Formula; Symmetry; Case; Functional; Calculated energy gap [eV]
Y3AsS2; P-3m1, No. 164; -; r2SCAN+D3(BJ); 0.00
CdZn3W4O16; P2, No. 3; lattice parameters set to MgZn3W4O16 values; HSE; 4.38